Simulation summary

| compound | space group | system | method | remark | result |
|---|---|---|---|---|---|
| Mg4Ag5Zn | - | (110) film, about 9 Å thick | DFT (PBEsol) | - | work function Φ 4.1 eV |
| (110) NiRuY2 surface | P4/mmm | 9.5 Å film | DFT (PBEsol) | - | mean NN distance 2.753 Å; slab thickness d between the centres of the outermost atoms 7.248 Å; shortest interatomic distance d_min 2.701 Å |
| (110) GaNi2Sc4Ge4 surface | C2/m | 7.6 Å film | r2SCAN meta-GGA | - | surface energy γ 1.8 J/m^2 |
| Hg2CuBSe4 | I-4 | aluminum-on-boron substitution (AlB), 1 in 5 | r2SCAN meta-GGA | - | ΔE_sub -2.2 eV |
| Cs2CdNiF6 | Fm-3m | - | HSE06 hybrid DFT | not the ground state | Poisson's ratio from the Hill-averaged bulk and shear moduli 0.290; longitudinal acoustic velocity (polycrystalline average) 4.443 km/s; polycrystalline transverse sound velocity 2.415 km/s; Debye temperature from elastic constants 315.6 K |
| YZrB4 | P6/mmm | (11-20) surface, 4.8 Å film | HSE06 hybrid DFT | doubtful: it includes the strain energy of another functional's geometry | surface energy γ 2.9 J/m^2 |
| Al6RhBa | P4/mmm | gallium-on-aluminum substitution (GaAl) (next to 5 Al), 1 in 24 | r2SCAN meta-GGA | - | DOS within ~0.4 eV of EF 0.359 states/eV per atom |
| Cu6Pt3NiSc6 | P-6 | - | PET-OMat-S (machine-learned potential) | - | ΔHf -0.6 eV/atom |